{"compound": "SnWSeS3", "system": "two-dimensional (2D) nanosheet", "method": "DFT (PBEsol)", "remark": "doubtful", "workfunction [eV]": 5.39}
{"compound": "Sn5CdO6", "system": "two-dimensional (2D) nanosheet, -0.8% biaxial strain in its plane", "method": "DFT-LDA", "remark": "doubtful", "valence band maximum below the vacuum level [eV]": 5.08}
{"compound": "EuFCl", "space_group": "P4/nmm", "system": "-1% uniaxial strain along [001]", "method": "r2SCAN meta-GGA", "average electron effective mass [m_e]": 0.70}
{"compound": "Pb3AsClBr2", "space_group": "P4/mmm", "method": "r2SCAN meta-GGA", "ρ_calc [g/cc]": 6.464, "nearest-neighbor distance averaged over all atoms [Å]": 3.046, "a [Å]": 6.093, "c [Å]": 6.172, "mean Pb-site bond distance (CN = 6) [Å]": 3.059}
{"compound": "W2Ta3CN4", "space_group": "P3m1", "system": "on the lattice of Ta3Zr2CN4", "method": "r²SCAN+SOC", "density of states N(E) averaged over approximately EF ± 0.2 eV [states/eV per atom]": 0.218}
{"compound": "Ti2ZrAl4O12", "space_group": "R-3", "system": "-1.5% uniaxial strain along [11-20]", "method": "DFT (PBEsol)", "remark": "doubtful", "average electron effective mass [m_e]": 2.42}
{"compound": "ordered Y2CoIn0.5Ga1.5", "space_group": "Cm", "method": "r2SCAN meta-GGA", "remark": "doubtful", "a [Å]": 10.85, "cell length b [Å]": 3.987, "c [Å]": 10.69, "longest Co bond length in the first coordination shell [Å]": 3.087}
{"compound": "Mg3Cu4In", "space_group": "I4/mmm", "method": "PET-OMat-S (machine-learned potential)", "compression modulus [GPa]": 75}
{"compound": "Au4Sc4TeSe7", "space_group": "Pm", "method": "DFT (PBEsol)", "average electron effective mass [m_e]": 0.76}
{"compound": "Mg3N2", "space_group": "R-3c", "method": "DFT-LDA", "remark": "doubtful: it includes the strain energy of another functional's geometry", "E_f [eV/atom]": -0.99, "measured": "Mg3N2 (Ia-3): formation enthalpy = -461.2 kJ/mol (298 K)"}
{"compound": "Ag2TeS", "space_group": "Cmc21", "method": "MACE-MPA-0 (machine-learned potential)", "compression modulus [GPa]": 30}
{"compound": "L12 Pt3Ag", "space_group": "Pm-3m", "system": "+0.75% uniaxial strain along [111]", "method": "DFT (PBEsol)", "theoretical band gap Eg [eV]": 0.00}
{"compound": "ZnB2SiO6", "space_group": "R-3", "method": "CHGNet 0.3.0 (machine-learned potential)", "elastic modulus C44 [GPa]": 47.87, "Hill-averaged Poisson ratio": 0.307, "polycrystalline P-wave velocity [km s⁻¹]": 8.609, "polycrystalline transverse sound velocity [km s⁻¹]": 4.546, "Debye temperature from elastic constants [K]": 740.7}
{"compound": "ordered Mg2Sc3Hf0.5Zr0.5", "space_group": "I4/mmm", "system": "+2% biaxial strain in the (001) plane", "method": "DFT (PBEsol)", "density of states N(E) averaged over approximately EF ± 0.4 eV [states/eV per atom]": 1.135, "strain-induced change in total energy [meV/atom]": 3.597, "average in-plane stress (tensile positive) [GPa]": 1.291}
{"compound": "beta-GaCo", "system": "+3.6% uniaxial strain along [001]", "method": "r2SCAN meta-GGA", "remark": "doubtful: the average over energy may be far from the value at the Fermi level itself, and can even change the other way", "density of states N(E) averaged over approximately EF ± 0.2 eV [states/eV per atom]": 0.529}
{"compound": "GaCoSrO6", "space_group": "P312", "method": "PET-OMat-S (machine-learned potential)", "elastic modulus C44 [GPa]": 36.77, "Hill-averaged Poisson ratio": 0.343, "polycrystalline P-wave velocity [km s⁻¹]": 5.329, "polycrystalline transverse sound velocity [km s⁻¹]": 2.605, "Debye temperature from elastic constants [K]": 367.4}